Simulation summary

Formula	Space group	Functional	Result
Sc4SiN2S	P-6m2	r2SCAN meta-GGA	absorption of a small sphere in water (400 to 700 nm) 23 μm²/μm³; absorption of a small sphere in water (700 to 1350 nm) 5.3 μm²/μm³
V2CuSb3	P-4m2	r2SCAN meta-GGA	electrons per atom (filled shells, Sb 5p) 3.5; band centre from the Fermi level (filled shells, Sb 5p) -3.56 eV
KHg2InS4	I222	r2SCAN meta-GGA	r2SCAN gap without the coupling 2.00 eV
C6H6KNaO7	P-1, #2	r2SCAN+rVV10	elastic constant (C11) 49.6 GPa; elastic constant (C12) 24.8 GPa; elastic constant (C13) 19.6 GPa; elastic constant (C22) 48.4 GPa; elastic constant (C23) 13.8 GPa; elastic constant (C33) 46.9 GPa